When Ca₅Al₂ in No. 72 is calculated with r²SCAN, the calculated band gap is 0.00 eV.

As measured, InP (F-43m) has a formation enthalpy of -88.7 kJ/mol, or -0.46 eV/atom (298 K). When wurtzite indium phosphide is calculated with r2SCAN+rVV10, the energy of formation is -0.35 eV per atom.

We ran r2SCAN+DMFT at 600 K with a fixed double counting, paramagnetic on Mn4Al5 in C2/m (double counting: fixed, bands: r2scan, kelvin: 600) and found that its paramagnet's gap by DMFT is 0.0 eV, its lasting local moment by DMFT is 2.36 μB and its largest instantaneous local moment along one axis by DMFT is 2.82 μB.

When FeB2 in Pnma is calculated with r²SCAN, the calculated band gap is 0.54 eV.